formula; space group; functional; result
tetragonal TlInTe₂; -; r²SCAN+rVV10; "rigidity modulus 16 GPa; modulus of elasticity 40 GPa"
TlTbZnTe3; Cmcm; r²SCANh; "density 6.88 g cm⁻³; energy above the convex hull of competing phases 26 meV/atom"
ZrTi₅N₄; No. 12; PBEsol; "mean linear thermal expansion coefficient at 300 K (full QHA, PBEsol) 6.1 10⁻⁶/K; proportion of the positive thermal expansion contribution cancelled by negative-Grüneisen phonons at 300 K in PBEsol 0.00 %"
RaTe₃O₈; No. 84; DD-r²SCANH with spin-orbit coupling; lowest direct band-to-band transition energy minus band gap in DD-r2SCANH 0.05 eV